DFT results

Sr2ScSbO6 (space group P21/c), V_Sc× by r²SCAN+rVV10 -> change in total supercell magnetisation on introducing a vacancy 1 μ_B
TbReB4 (space group Pbam), V_Tb× by r2SCAN (remark: 4f moments left out) -> change in total supercell magnetisation on introducing a vacancy 0.00 μ_B
BaYAgSe3 (space group Cmcm), neutral Se vacancy by r²SCAN+rVV10 -> change in total supercell magnetisation on introducing a vacancy 0.00 μ_B
Cu3(AsO4)2 (space group P-1), V_O× by r2SCAN -> change in total supercell magnetisation on introducing a vacancy 0.00 μ_B
Sr2HfO4 (space group P42/ncm), neutral O vacancy by r2SCAN -> change in total supercell magnetisation on introducing a vacancy 0.00 μ_B
AgCuHgGeS4 (space group I-4), V_S× by r2SCAN -> change in total supercell magnetisation on introducing a vacancy 0.00 μ_B
cubic AlSb, V_Al× by r²SCAN+rVV10 -> change in total supercell magnetisation on introducing a vacancy 1.07 μ_B
La2ZnO4 (space group Pnma), V_O× by r2SCAN -> change in total supercell magnetisation on introducing a vacancy 0.00 μ_B
Sm2BeGa2O7 (space group P-421m), neutral O vacancy by r2SCAN (remark: 4f moments left out) -> change in total supercell magnetisation on introducing a vacancy 0.00 μ_B
Tl2Hg5Te8 (space group I-4m2), neutral Hg vacancy by r²SCAN+rVV10 -> change in total supercell magnetisation on introducing a vacancy 0.00 μ_B
Cs2Pb2Se3 (space group C2/c), V_Se× by r²SCAN+rVV10 -> change in total supercell magnetisation on introducing a vacancy 0.00 μ_B
SrAuCd (space group Pnma), V_Sr× by r2SCAN -> change in total supercell magnetisation on introducing a vacancy 0.00 μ_B
UPd2Al3 (space group P6/mmm), neutral Al vacancy by r2SCAN -> change in total supercell magnetisation on introducing a vacancy 0.00 μ_B
wurtz-stannite AgCd2GaS4, V_S× by r²SCAN+rVV10 -> change in total supercell magnetisation on introducing a vacancy 0.00 μ_B
ZnMnTe2 (space group R3m), V_Te× by r²SCAN+rVV10 -> change in total supercell magnetisation on introducing a vacancy 0.00 μ_B
LaAg4Zn2 (space group I4/mmm), V_La× by r2SCAN -> change in total supercell magnetisation on introducing a vacancy 0.00 μ_B
FeCo5 (space group P-3m1), V_Co× by r2SCAN -> change in total supercell magnetisation on introducing a vacancy -1.87 μ_B
Sr3Ga2O6 (space group I4/mmm), neutral O vacancy by r2SCAN -> change in total supercell magnetisation on introducing a vacancy 0.00 μ_B
RhAsO4 (space group I41md), neutral O vacancy by r2SCAN -> change in total supercell magnetisation on introducing a vacancy 0.00 μ_B
Pr3CoC4 (space group C2/m), V_C× by r2SCAN (remark: 4f moments left out) -> change in total supercell magnetisation on introducing a vacancy 0.00 μ_B
La2W19O57 (space group P-1), V_O× by r²SCAN+U -> change in total supercell magnetisation on introducing a vacancy 0.16 μ_B
Ba2GeN (space group Pnma), V_N× by r2SCAN -> change in total supercell magnetisation on introducing a vacancy -0.67 μ_B
In4Se3 (space group Pnnm), neutral In vacancy by r²SCAN+rVV10 -> change in total supercell magnetisation on introducing a vacancy 0.00 μ_B
RbEr(SeO3)Cl2 (space group P21/c), V_O× by r2SCAN (remark: 4f moments left out) -> change in total supercell magnetisation on introducing a vacancy 0.00 μ_B
Sr2HfS4 (space group Pbca), neutral S vacancy by r2SCAN -> change in total supercell magnetisation on introducing a vacancy 0.00 μ_B
HfZrC2 (space group R-3m), neutral C vacancy by r2SCAN -> change in total supercell magnetisation on introducing a vacancy 0.00 μ_B
Ti4GeN2 (space group Cmcm), V_N× by r2SCAN -> change in total supercell magnetisation on introducing a vacancy 0.00 μ_B
Ag3BiTe4 (space group C2/m), neutral Ag vacancy by r²SCAN+rVV10 -> change in total supercell magnetisation on introducing a vacancy 0.00 μ_B
tetragonal LaVO4 (space group I41/amd), neutral O vacancy by r2SCAN -> change in total supercell magnetisation on introducing a vacancy 0.00 μ_B
Mg6Ag3Cd (space group P21/m), V_Mg× by r2SCAN -> change in total supercell magnetisation on introducing a vacancy 0.00 μ_B
Mn3Co4Ge (space group Im-3m), neutral Co vacancy by r2SCAN -> change in total supercell magnetisation on introducing a vacancy -0.53 μ_B
NbIr2 (space group I41/amd), V_Ir× by r2SCAN -> change in total supercell magnetisation on introducing a vacancy 0.00 μ_B